Simulation summary

Task: estimate the MACE-MPA-0+D3(BJ) (machine-learned potential) result for a neutral La-site vacancy in hexagonal La2O2S (pure-element reservoirs, 30-atom supercell).
Answer: E_f 9.55 eV

Q: What does DFT (PBE) give for monoclinic GeHf2N8Si3 in #6?
A: The volume is 12.8 Å³/atom.

Task: estimate the MACE-MPA-0 (machine-learned potential) result for Cu6HfFeSb4 in I4mm.
Answer: Γ-point frequency of the computational cell's topmost phonon branch 191.0 cm-1 and alloy formation enthalpy from the P4mm parent compounds Cu3FeSb2 and Cu3HfSb2 26.53 meV per atom

Task: estimate the MACE-MPA-0 (machine-learned potential) result for trigonal Hg3MgS4 in #156.
Answer: volume 26.1 Å³/atom